Simulation summary

* tetragonal Ca₂IrAu in P4/mmm, tetragonal: r2SCAN average QTAIM atomic volume of Ca 12.8 Å3, average QTAIM atomic volume of Ir 29.5 Å3, average QTAIM atomic volume of Au 30.5 Å3
* triclinic CaMn₂O₄ in P1̄, triclinic: r2SCAN+U average QTAIM charge of Ca 1.61 e, average QTAIM charge of Mn 1.76 e, average QTAIM charge of O -1.28 e
* triclinic Ta₂NbMn₉ in P1, triclinic: r2SCAN total DOS at the Fermi energy calculated with SOC 0.77 per eV per atom, atomization energy per atom with SOC 4.21 eV per atom
* monoclinic La₈PtAu₂ in C2/m, monoclinic: r2SCAN Drude plasma energy ħΩ_p 2.29 eV, rms band velocity at the Fermi level 2.80 ×10⁵ m/s, product of resistivity and mean free path 27.9 ×10⁻¹⁶ Ω m², minimum plasma energy ħω_p 2.01 eV, ω_p,max 2.45 eV, ρ × λ (best axis) 24.9 ×10⁻¹⁶ Ω m²
* orthorhombic Pd₄GaBi in Pmna, orthorhombic: r2SCAN Pd 4d orbital occupancy per atom 9.4, Pd 4d-band center vs. E_F (occupied states) -2.83 eV, Ga 4s orbital occupancy per atom 1.2, Ga 4s-band center vs. E_F (occupied states) -6.86 eV, Ga 4p orbital occupancy per atom 1.9, Ga 4p-band center vs. E_F (occupied states) -3.62 eV
* rhombohedral Sr₂NiZn₆Ga in R3̄m, rhombohedral: r2SCAN Ga 4p orbital occupancy per atom 3.7, Ga 4p-band center vs. E_F (occupied states) -2.76 eV
* tetragonal TmMn₄Al₈ in I4/mmm, tetragonal: r2SCAN (remark: 4f moments left out) slope of ln(magnetic moment) vs. ln(volume) 1.49, hydrostatic bulk modulus 97.3 GPa
* monoclinic La₄Ag₃Au in Pm, monoclinic: r2SCAN smallest silver–silver separation d_min 2.98 Å, shortest Ag–Au bond length 3.05 Å, shortest La–Au bond length 3.15 Å, shortest La–Ag bond length 3.17 Å
* orthorhombic Ba₂Ag₃P₄ in Ibam, orthorhombic: r2SCAN formation energy -0.64 eV per atom
* tetragonal CaAu₃Ga₄ in P4/mmm, tetragonal: r2SCAN shortest Au–Ga bond length 2.60 Å, shortest Ca–Au bond length 3.29 Å
* cubic Ba₂FeTiO₆ in Fm3̄m, cubic: r2SCAN+U 300 K effective density of valence-band states N_V 1.7e+20 cm^-3, energy separation to the next valence band of the same spin 0.00 eV, ΔE to VB top of opposite spin 0.11 eV
* rhombohedral BiMgMn₂O₆ in R3, rhombohedral: r2SCAN+U total DOS at the Fermi energy calculated with SOC 0.21 per eV per atom
* tetragonal Ti₂Ni₂RhIrAl₂ in P4̄m2, tetragonal: r2SCAN ratio of bulk modulus to shear modulus 2.50, longitudinal speed of sound 5.95 km/s, S-wave velocity V_S 3.04 km/s, average sound velocity 3.41 km/s, Debye temperature θ_D 426 K, glass limit of κ_lat 1.2 W/(m K)
* monoclinic Hf₄NiCuP₂ in Pm, monoclinic: r2SCAN perceptual lightness L* 70, CIE a* 2, colour coordinate b* 0.00, CIELAB chroma C* 2
* AuIn2S3Cl in R-3m: r2SCAN mean energy of the filled sulfur 3p states measured from the valence band edge -2.97 eV, Cl 3p orbital occupancy per atom 5.4, mean energy of the filled chlorine 3p states measured from the valence band edge -3.75 eV
* monoclinic Cd₅GeCl₁₂ in C2/m, monoclinic: r2SCAN+rVV10 ΔE_hull 18 meV atom⁻¹, E_coh 2.80 eV per atom, theoretical density 3.94 g/cc